DFT results

crystal, space group, case, theory, remark, isotropic hyperfine coupling constant of ¹⁷⁷Hf [MHz], axial hyperfine constant b of hafnium-177 with A∥ = a + 2b [MHz]
monoclinic HfO₂, P2₁/c, "magnesium–vacancy complex (Mg_Hf–v_O), charge +1, spin 1/2, on the O site with 3 Hf at a mean 2.08 Å, about C1 symmetry, nucleus: Hf with 7 O at 2.04 to 2.28 Å, 2.28 Å from the atom with the most spin", DD-PBE0 on HSE06 geometries, this charge is never the stable one; the isotropic part lacks core polarization, -15.5, -0.24